DFT results

| Crystal | Symmetry | Method | Remark | Mixing energy relative to Mo3ReS5Se3 and Mo3ReS5Te3 in the Pm structure [meV/atom] |
|---|---|---|---|---|
| Mo3ReS5Te2Se | Pm | PET-MAD-S 1.6 (machine-learned potential) | doubtful: it includes the strain energy of another functional's geometry | -3.657 |